Computed values

1. Ti2Nb2CN3 (P4/mmm), (110) slab, 6.5 Å slab: r2SCAN WF 2.86 eV
2. Hf2VS3Se3 (Cm), 2D sheet, number of layers: 1: HSE12s (remark: doubtful: this k-mesh is coarse for a metal) WF 6.73 eV
3. Ti6Ta2Mo (P-3), (11-20) slab, 3.9 Å slab: HSE06 WF 4.03 eV
4. Y2RuFe3 (P63/mmc), (10-10) surface, 13.1 Å film: PBEsol WF 2.98 eV
5. LaPtAuAl2 (P4/nmm), (100) slab, 8.7 Å slab: LDA WF 4.13 eV
6. In2AlSb3 (Cmc2_1), (100) slab, 8.9 Å slab: r2SCAN WF 4.55 eV
7. V5MoMn4 (P4/mmm), (110) surface, 8.1 Å film: PBEsol WF 4.79 eV
8. SrScAs (I4/mmm), (100) slab, 4.4 Å slab: PBEsol WF 2.80 eV